GeSi5N8 (Pm) by PBE -> lattice parameter along the a axis 7.723 angstrom, cell length b 2.957 angstrom, c 7.746 angstrom